DFT results

| Crystal | Space group | System | Functional | Remark | Result |
|---|---|---|---|---|---|
| monoclinic Ga3In2P2Sb3 | Cm, no. 8 | Cd_In center (next to 2 P and 2 Sb), 1 in 6 | r2SCAN+D3(BJ) | doubtful: it includes the strain energy of another functional's geometry | substitution energy 0.42 eV |
| rhombohedral GeOs4Si3 | R3, no. 146 | - | hybrid DFT (HSE06) | - | density 13.92 g/cm³; mean distance to the nearest neighbour 2.381 Å; lattice constant a 6.732 Å; lattice constant c 8.367 Å; mean distance from Ge to its 4 nearest neighbours 2.447 Å; mean distance from Si to its 4 nearest neighbours 2.402 Å |
| rhombohedral Ag-Al compound Ag3Al (11-20) surface | R-3m, no. 166 | 5.8 Å film | DFT (r2SCAN) | doubtful | density of states within about 0.2 eV of the Fermi level 0.370 states/eV per atom |
| FeAl | Imma | (001) surface, 8.2 Å film | DFT-PBEsol | - | surface energy 1.89 J/m2 |